First-principles data

With r2SCAN+rVV10, we obtain for a surface Mo atom (bonded to 10 Mo, and to N of the adsorbate; 0.2 Å above the adsorbate-free surface's top heavy atom) beside intact adsorbed Mo(NMe2)4 on bare Mo(110) (coverage 0.89 per nm²) (remark: partly dissociated, with a bond stretched by over 18%) a minimum Mo–Mo bond length of 2.68 angstrom, a length of the longest molybdenum–molybdenum bond of 3.21 angstrom and a r(Mo_surf–N_ads) of 2.17 angstrom.